Simulation summary

Within r²SCAN+rVV10, Pb2Si3 (C2/m) is found to have a heat of formation of 0.32 eV/atom.
Within PBEsol+D3(BJ), Li4H2O2BrCl (Pm) is found to have a heat of formation of -1.73 eV/atom.
Mg3ZnGe2O8 (P-3m1) was studied in r²SCAN+rVV10, where its heat of formation equals -2.32 eV/atom.
Ca6ZrS8 (Fm-3m) was studied in LDA, where its heat of formation equals -2.22 eV/atom.
RaSrSTe (R3m) was studied in rSCAN, where its heat of formation equals -2.11 eV/atom.
Within PBEsol, Li2In2TeSe3 (C2) is found to have a heat of formation of -0.77 eV/atom.
WRuNi2 (P4/mmm) was studied in LDA, where its heat of formation equals -0.06 eV/atom.
Within SevenNet-l3i5 (machine-learned potential), WRhAl (P3112) is found to have a heat of formation of -0.43 eV/atom.